Simulation summary

A Si atom (in SiH; bonded to H, and to 3 Pd of the surface) of the adsorbed product of the step SiH4 → SiH3* + H* on bare Pd(111) slab (adsorbed at a surface density of 0.95 × 10¹⁴ per cm²) was studied in r²SCAN+rVV10 (remark: the product may have lower forms), where its bond length Si-H equals 1.48 Å, its shortest bond length Si-Pd (to the surface) equals 2.26 Å, its longest bond length Si-Pd (to the surface) equals 2.32 Å and its height above the adsorbate-free surface's top heavy atom equals 1.6 Å.
Within r2SCAN, a silicon–hydrogen defect pair (Si_B–H_i) in BN in F-43m, No. 216 (q = 0, C3v) is found to have a bond length Si-H (at the defect) of 1.415 Å and a net spin moment of 0 μB.
Within r²SCAN+rVV10, a Si atom (in SiH; bonded to H, and to 3 Pt of the surface; one of 2 alike) of reacted Si2H6 (split into 2 × SiH (on Pt) and 4 × H (on Pt)) on bare Pt(111) slab (adsorbed at a surface density of 0.94 × 10¹⁴ per cm²) (remark: other products may be lower) is found to have a bond length Si-H of 1.48 Å, a shortest bond length Si-Pt (to the surface) of 2.25 Å, a longest bond length Si-Pt (to the surface) of 2.30 Å and a height above the adsorbate-free surface's top heavy atom of 1.7 Å.